Task: estimate the r2SCAN+U result for the (0001) surface plane of HgMnTeO6 [P312, no. 149] (on: anion).
Answer: E_ads(H) on an anion -1.18 eV

Task: estimate the r2SCAN result for the (0001) surface plane of Y6MoO12 [R-3, no. 148].
Answer: E_ads(H) on an anion -0.50 eV

Task: estimate the r2SCAN result for the (011) surface plane of Ba4Mo3O12(AsO4) [C2, no. 5] (on: anion).
Answer: E_ads(H) on an anion -2.91 eV

Q: What does r2SCAN give for the (001) surface plane of Ba7Ir2O13 [C2, no. 5]?
A: The E_ads(H) on an anion is -1.23 eV.

Task: estimate the r2SCAN+U result for the (001) surface plane of CrTi23O48 [Cm, no. 8] (on: anion).
Answer: E_ads(H) on an anion -1.75 eV

Q: What does r2SCAN give for the (010) surface plane of Sr4Co3O10 [P21/c, no. 14] (on: anion)?
A: The E_ads(H) on an anion is -1.89 eV.

Task: estimate the r2SCAN result for the (001) surface plane of LiBiMg7Sn3O16 [P2, no. 3] (on: anion).
Answer: E_ads(H) on an anion -1.93 eV

Task: estimate the r2SCAN result for the (11-20) surface plane of NaCa3RuO6 [R-3c, no. 167] (on: anion).
Answer: E_ads(H) on an anion -0.74 eV

Task: estimate the r2SCAN+U result for the (110) surface plane of Mn2TiO6 [P42/mnm, no. 136] (on: anion).
Answer: E_ads(H) on an anion -2.64 eV

Q: What does r2SCAN give for the (42-1) surface of Gd2CrO6 [C2/c] (on: anion)?
A: The E_ads(H) on an anion is -2.64 eV.

Q: What does r2SCAN+U give for the (001) surface plane of Sr3Ca2V3O13 [P-1, no. 2]?
A: The E_ads(H) on an anion is 0.27 eV.

Q: What does r2SCAN give for the (0001) surface plane of brizziite (NaSbO3) (on: anion)?
A: The E_ads(H) on an anion is 1.62 eV.